Simulation summary

Within LDA, an AlBa$_{2}$Pt(11$\bar{2}$0) slab (#160) (8.9 Å thick film) is found to have a calculated band gap of 0.00 eV. Within r2SCAN, a thin film exposing the (001) face of Ba$_{4}$PPt (roughly 10 angstroms thick, using the ordered phase's crystallographic axes, outermost platinum atoms replaced by gold) is found to have a calculated band gap of 0.00 eV.